DFT results

hybrid DFT (HSE06) gives B_Al-C_N in wurtzite aluminium nitride (charge +2, spin 1/2, about Cs symmetry, nucleus: N with 4 Al at 1.86 to 1.93 Å, 3.32 Å from the atom with the most spin, mean of 2 alike) a ¹⁴N Fermi contact hyperfine constant of 4.19 MHz, a nitrogen-14 anisotropic hyperfine parameter (A∥ − a)/2 of 1.37 MHz, a net spin within the atom's Voronoi cell of 0.024 electrons, a s-orbital spin population in the atom's PAW sphere of 0.002 electrons and a net p-electron spin within the atom's projector augmented-wave sphere of 0.017 electrons.